According to PBEsol, a substitutional silicon impurity at the aluminum site (site 2 of 2) in NbNiAl₂ [I4̄m2] (1 out of 18) has a substitution energy E_sub of -0.37 eV.